First-principles data

compound  symmetry  system  theory  remark  result
tetragonal strontium titanate  -  Ti-site Cd, spin magnetic moments of 1 and 0 μB in charge states -1 and -2, respectively  HSE06  one charge is never the lowest (negative U); depends on the cell's size; may include a distortion of the host itself; from an extrapolated curve; such barriers missed their lab check, and real ones can be far lower  Marcus-theory energy barrier to electron capture, initial charge -1 0.40 eV; ΔE_b for hole capture, q = -2 (classical, from potential energy curves along the configuration coordinate) 0.15 eV; Marcus-theory energy barrier to hole capture, initial charge -2 0.16 eV
cubic Y2O3  Ia-3  Mn on Y's site, on the Y site with 6 O neighbours at a mean 2.28 Å, net spin 3 μB at charge +1 and 4 μB at charge 0  DD-r2SCAN  the carrier changes its orbital on the way; such barriers missed their lab check, and real ones can be far lower  Marcus-theory energy barrier to electron capture, initial charge +1 1.25 eV
wurtzite GaN  P63mc  F on N's site next to Ge on Ga's site, net spin 1 μB at charge +2 and 0 μB at charge +1  HSE06  one charge is never the lowest (negative U); the pair isn't bound at some charges; such barriers missed their lab check, and real ones can be far lower  Marcus-theory energy barrier to electron capture, initial charge +2 0.16 eV; ΔE_b for hole capture, q = +1 (classical, from potential energy curves along the configuration coordinate) 0.06 eV; Marcus-theory energy barrier to hole capture, initial charge +1 0.04 eV
monoclinic hafnium oxide  -  vacancy-Sc pair (V(O)–Sc(Hf)), 4-coordinate O site, mean O–Hf bond length 2.20 Å, spin-only moments 0 μB (charge -1) and 1 μB (charge -2)  HISS  the pair isn't bound at some charges; from an extrapolated curve; such barriers missed their lab check, and real ones can be far lower  Marcus-theory energy barrier to electron capture, initial charge -1 0.09 eV
monoclinic zirconia  P2_1/c  Zr-site Mg, spin magnetic moments of 1 and 0 μB in charge states -1 and -2, respectively  DD-r2SCAN  one charge is never the lowest (negative U); from an extrapolated curve; such barriers missed their lab check, and real ones can be far lower  Marcus-theory energy barrier to electron capture, initial charge -1 1.74 eV
zinc telluride  F-43m  Zn-site Sn, spin magnetic moments of 0 and 1 μB in charge states +2 and +1, respectively  r2SCAN  such barriers missed their lab check, and real ones can be far lower  Marcus-theory energy barrier to electron capture, initial charge +2 1.06 eV; ΔE_b for hole capture, q = +1 (classical, from potential energy curves along the configuration coordinate) 0.02 eV; Marcus-theory energy barrier to hole capture, initial charge +1 0.01 eV
zinc-blende cadmium telluride  -  Cd-site Tc, spin magnetic moments of 4 and 5 μB in charge states +1 and 0, respectively  HSE06  the spin is unsure; from an extrapolated curve; such barriers missed their lab check, and real ones can be far lower  Marcus-theory energy barrier to electron capture, initial charge +1 0.97 eV; ΔE_b for hole capture, q = 0 (classical, from potential energy curves along the configuration coordinate) 0.00 eV; Marcus-theory energy barrier to hole capture, initial charge 0 0.01 eV
zinc-blende GaAs  F-43m  interstitial Ru, net spin 0 μB at charge +2 and 1 μB at charge +1  r2SCAN  the carrier changes its orbital on the way; such barriers missed their lab check, and real ones can be far lower  Marcus-theory energy barrier to electron capture, initial charge +2 0.78 eV; ΔE_b for hole capture, q = +1 (classical, from potential energy curves along the configuration coordinate) 0.00 eV; Marcus-theory energy barrier to hole capture, initial charge +1 0.00 eV
bixbyite In2O3  Ia-3  Cd on In's site, on the In site with 6 O neighbours at a mean 2.19 Å, net spin 2 μB at charge +1 and 1 μB at charge 0  HISS  the same atoms are lower as another defect; the carrier changes its orbital on the way; the host also self-traps holes; such barriers missed their lab check, and real ones can be far lower  Marcus-theory energy barrier to hole capture, initial charge 0 0.00 eV
beta-silicon nitride  -  vacancy-O pair (V(N)–O(N)), N sites: CN = 3 to Si, d_avg = 1.73 Å, and CN = 3 to Si, d_avg = 1.74 Å, M = 0 μB (q = 0), 1 μB (q = -1), metastable at q = 0  HISS  such barriers missed their lab check, and real ones can be far lower  Marcus-theory energy barrier to electron capture, initial charge 0 0.58 eV; Marcus-theory energy barrier to hole capture, initial charge -1 1.40 eV
4H-silicon carbide  -  C-P pair (C(i)–P(C)), quasi-cubic (k) C site, total magnetic moment 1 μB for q = +2 and 0 μB for q = +1, metastable configuration for q = +1  r2SCAN  the pair isn't bound at some charges; other motions may carry the capture; such barriers missed their lab check, and real ones can be far lower  Marcus-theory energy barrier to electron capture, initial charge +2 0.71 eV
HfZrO4  Pc  vacancy of O next to a vacancy of Zr, on the O site with 1 Hf + 2 Zr neighbours at a mean 2.11 Å, net spin 1 μB at charge -1 and 0 μB at charge -2  HSE06  one charge is never the lowest (negative U); the carrier changes its orbital on the way; the host also self-traps holes; such barriers missed their lab check, and real ones can be far lower  Marcus-theory energy barrier to hole capture, initial charge -2 0.00 eV
diamond cubic silicon  -  F-Pt pair (F(i)–Pt(Si)), spin-polarized, total moment 1 μB at charge state 0 and 0 μB at charge state -1, not the lowest-energy structure but a metastable one at charge state -1  DD-r2SCAN  such barriers missed their lab check, and real ones can be far lower  Marcus-theory energy barrier to electron capture, initial charge 0 0.00 eV; Marcus-theory energy barrier to hole capture, initial charge -1 1.37 eV
gallium antimonide-I  -  Ga-site vanadium, spin magnetic moments of 2 and 3 μB in charge states 0 and -1, respectively  HSE06  such barriers missed their lab check, and real ones can be far lower  Marcus-theory energy barrier to electron capture, initial charge 0 0.03 eV; ΔE_b for hole capture, q = -1 (classical, from potential energy curves along the configuration coordinate) 0.30 eV; Marcus-theory energy barrier to hole capture, initial charge -1 0.27 eV
wurtzite aluminum nitride  -  vacancy-Sc pair (V(Al)–Sc(Al)), spin magnetic moments of 3 and 2 μB in charge states 0 and -1, respectively  HISS  the spin is unsure; the carrier changes its orbital on the way; such barriers missed their lab check, and real ones can be far lower  Marcus-theory energy barrier to hole capture, initial charge -1 0.56 eV
periclase (magnesium oxide)  -  Mg-site Pt, spin magnetic moments of 2 and 1 μB in charge states 0 and -1, respectively  HISS  such barriers missed their lab check, and real ones can be far lower  Marcus-theory energy barrier to electron capture, initial charge 0 0.07 eV; Marcus-theory energy barrier to hole capture, initial charge -1 2.49 eV
wurtzite zinc oxide  P6_3mc  vacancy-In pair (V(O)–In(Zn)), spin magnetic moments of 1 and 0 μB in charge states +2 and +1, respectively  r2SCAN  one charge is never the lowest (negative U); the pair isn't bound at some charges; one charge would lose its carrier to a band; from an extrapolated curve; such barriers missed their lab check, and real ones can be far lower  Marcus-theory energy barrier to electron capture, initial charge +2 0.27 eV; Marcus-theory energy barrier to hole capture, initial charge +1 0.33 eV
monoclinic gallium oxide  -  vacancy-Ca pair (V(Ga)–Ca(Ga)), on Ga bonded to 4 O at 1.84 Å on average and Ga bonded to 6 O at 2.00 Å on average, magnetization 2 μB per cell at charge 0 and 1 μB per cell at charge -1  HSE06  the same atoms are lower as another defect; the host also self-traps holes; such barriers missed their lab check, and real ones can be far lower  Marcus-theory energy barrier to hole capture, initial charge -1 0.04 eV
α-Al2O3  R-3c  La on Al's site, net spin 1 μB at charge +1 and 0 μB at charge 0  HISS  the carrier changes its orbital on the way; such barriers missed their lab check, and real ones can be far lower  Marcus-theory energy barrier to hole capture, initial charge 0 0.02 eV
diamond-cubic germanium  Fd-3m  N-In pair (N(Ge)–In(Ge)), spin magnetic moments of 0 and 1 μB in charge states 0 and -1, respectively  HISS  depends on the cell's size; such barriers missed their lab check, and real ones can be far lower  Marcus-theory energy barrier to electron capture, initial charge 0 0.07 eV
zinc-blende InP  F-43m  Bi on In's site, net spin 0 μB at charge +2 and 1 μB at charge +1  HSE06  such barriers missed their lab check, and real ones can be far lower  Marcus-theory energy barrier to electron capture, initial charge +2 0.91 eV; ΔE_b for hole capture, q = +1 (classical, from potential energy curves along the configuration coordinate) 0.02 eV; Marcus-theory energy barrier to hole capture, initial charge +1 0.01 eV
zinc-blende ZnSe  -  Zn-site Sn, spin magnetic moments of 1 and 0 μB in charge states +1 and 0, respectively  HISS  such barriers missed their lab check, and real ones can be far lower  Marcus-theory energy barrier to electron capture, initial charge +1 0.23 eV; ΔE_b for hole capture, q = 0 (classical, from potential energy curves along the configuration coordinate) 1.29 eV; Marcus-theory energy barrier to hole capture, initial charge 0 0.88 eV
A-lanthanum oxide  -  La-site Ti, spin-polarized, total moment 1 μB at charge state 0 and 0 μB at charge state -1, not the lowest-energy structure but a metastable one at charge state 0  HSE06  the spin is unsure; a lower electronic state was found; one vibration describes it poorly; the host also self-traps holes; such barriers missed their lab check, and real ones can be far lower  Marcus-theory energy barrier to hole capture, initial charge -1 2.01 eV
cubic BAs  F-43m  Sb on B's site, net spin 0 μB at charge +2 and 1 μB at charge +1  r2SCAN  such barriers missed their lab check, and real ones can be far lower  Marcus-theory energy barrier to electron capture, initial charge +2 1.43 eV; ΔE_b for hole capture, q = +1 (classical, from potential energy curves along the configuration coordinate) 0.86 eV; Marcus-theory energy barrier to hole capture, initial charge +1 1.04 eV
α-quartz SiO2  P3221  vacancy of O next to a vacancy of O, net spin 0 μB at charge +2 and 1 μB at charge +1  DD-r2SCAN  one charge is never the lowest (negative U); an unsure charge correction; other motions may carry the capture; the carrier changes its orbital on the way; such barriers missed their lab check, and real ones can be far lower  Marcus-theory energy barrier to electron capture, initial charge +2 1.81 eV
rutile titanium dioxide  -  Ti-site Zn, spin-polarized, total moment 0 μB at charge state 0 and 1 μB at charge state -1, not the lowest-energy structure but a metastable one at charge state -1  HISS  one charge is never the lowest (negative U); the carrier changes its orbital on the way; depends on the cell's size; the host also self-traps holes; such barriers missed their lab check, and real ones can be far lower  Marcus-theory energy barrier to hole capture, initial charge -1 1.28 eV
IGZO  P2/m  Zn-Sn pair (Zn(Ga)–Sn(In)), cation-ordered structure, In site coordinated by 6 O, average distance 2.19 Å, total magnetic moment 1 μB for q = +1 and 0 μB for q = 0  r2SCAN  one charge would lose its carrier to a band; from an extrapolated curve; such barriers missed their lab check, and real ones can be far lower  Marcus-theory energy barrier to electron capture, initial charge +1 1.55 eV; ΔE_b for hole capture, q = 0 (classical, from potential energy curves along the configuration coordinate) 0.12 eV; Marcus-theory energy barrier to hole capture, initial charge 0 0.12 eV
ceria (CeO2)  Fm-3m  Ce-site Sc, spin magnetic moments of 3 and 2 μB in charge states +2 and +1, respectively  r2SCAN  the same atoms are lower as another defect; the carrier changes its orbital on the way; from an extrapolated curve; such barriers missed their lab check, and real ones can be far lower  Marcus-theory energy barrier to electron capture, initial charge +2 0.48 eV; ΔE_b for hole capture, q = +1 (classical, from potential energy curves along the configuration coordinate) 0.18 eV; Marcus-theory energy barrier to hole capture, initial charge +1 0.19 eV
rutile SnO2  P42/mnm  P on O's site, net spin 0 μB at charge +7 and 1 μB at charge +6, in a metastable form at charge +6  r2SCAN  it has rearranged away from the named sites; one charge is never the lowest (negative U); an unsure charge correction; from an extrapolated curve; such barriers missed their lab check, and real ones can be far lower  Marcus-theory energy barrier to electron capture, initial charge +7 0.19 eV; Marcus-theory energy barrier to hole capture, initial charge +6 0.04 eV
cubic diamond (carbon)  -  Y on a lattice site, spin magnetic moments of 1 and 0 μB in charge states 0 and -1, respectively  r2SCAN  the carrier changes its orbital on the way; other motions may carry the capture; such barriers missed their lab check, and real ones can be far lower  Marcus-theory energy barrier to hole capture, initial charge -1 1.43 eV